Computed values

## MnFe2GeN (I4/mcm)
r2SCAN results
calculated band gap: 0.00 eV

## intermetallic Ba2MgBi2 (110) (Cmc21), 9.6 Å film
HSEsol results
calculated band gap: 0.98 eV

## LaZnSi (I-4m2), (100) surface, 6.3 Å film
HISS+SOC results
calculated band gap: 0.00 eV

## ordered Cd0.25Hg0.75Se0.5Te0.5 (11-20) (R3m), 11.2 Å film
HSE06 results
calculated band gap: 1.16 eV

## intermetallic YScZnIn (110) (F-43m), 5.0 Å film
r2SCAN+rVV10 results
calculated band gap: 0.00 eV

## AcFBrI (R3m), sheet, 1 layer
r2SCAN+D3(BJ)+SOC results
calculated band gap: 3.84 eV

## intermetallic Ca2Rh (111) (Fm-3m), 7.9 Å film
HSEsol results
calculated band gap: 0.00 eV

## CdBaOS, (11-20) film, about 8 Å thick (on the ordered crystal's own axes), with Pb for the outermost Ba
HSE06 results
calculated band gap: 3.50 eV

## potassium monoxide (P42/mnm)
evGW@r2SCAN results
calculated band gap: 2.41 eV

## Hf2CN (P4/nmm), (100) surface, 6.4 Å film
HSE03+SOC results
calculated band gap: 0.00 eV

## Tl2MnSnCl6 (R-3)
HISS results
remark: not the ground state
calculated band gap: 3.24 eV

## Tl2ReBr6 (thallium rhenium bromide) (C2/m)
HSE06 results
remark: not the ground state
calculated band gap: 2.05 eV

## TiSiSb, (100) film, about 9 Å thick (on the ordered crystal's own axes), with V for the outermost Ti
PBEsol results
calculated band gap: 0.00 eV

## intermetallic MnCo4Al5 (110) (P4/mmm), 8.0 Å film
r2SCAN results
calculated band gap: 0.00 eV

## GaCdAsS (R3m)
PBEsol results
calculated band gap: 0.51 eV

## Ga2InSc6Al3N12 (P-1)
HSE06 results
calculated band gap: 2.43 eV

## intermetallic Ti3Zn2Ga (100) (Cmmm), 5.9 Å film
HSE12s+SOC results
calculated band gap: 0.00 eV

## InGa2P3 (indium gallium phosphide) (C2/m), (100)-oriented surface, 6.0 Å film
HSE06 results
calculated band gap: 1.19 eV

## BaIrSnGe (barium iridium tin germanide) (P4/nmm), (100)-oriented surface, 6.3 Å film
HSE06 results
calculated band gap: 0.00 eV

## LaFeSi (lanthanum iron silicide) (P4/nmm)
HSE06 results
calculated band gap: 0.00 eV

## intermetallic MgPdGa (I4mm)
WC results
calculated band gap: 0.00 eV

## intermetallic Sr2CaAg3 (10-10) (P-3m1), 13.9 Å film
HSE06 results
calculated band gap: 0.00 eV

## La2RhPtP2 (P-6m2)
r2SCAN results
calculated band gap: 0.00 eV

## 2H-copper(I) aluminate (P63/mmc)
N12-SX results
calculated band gap: 3.55 eV

## Pd6Ag2B (palladium silver boride) (Fm-3m), (111)-oriented surface, 13.9 Å film
PBEsol results
calculated band gap: 0.00 eV

## NbPtSi (niobium platinum silicide) (Pnma), (010)-oriented surface, 7.6 Å film
HISS results
calculated band gap: 0.00 eV

## intermetallic PdPt3Cu4 (Im-3m)
HSE06 results
calculated band gap: 0.00 eV

## calcium wolframate (100) (I41/amd), 11.0 Å film
LDA results
calculated band gap: 4.32 eV

## intermetallic Rh3Pt (P4/mmm)
HSE06 results
calculated band gap: 0.00 eV

## ordered Cd0.2Hg0.2Zn0.6Te (010) (Cm), 8.8 Å film
r2SCAN results
calculated band gap: 1.80 eV

## intermetallic YRh4Ga2Al (10-10) (R-3m), 6.2 Å film
HSE12s results
calculated band gap: 0.00 eV

## YHOSe (010) (P21/m), 13.8 Å film
PBEsol results
calculated band gap: 2.37 eV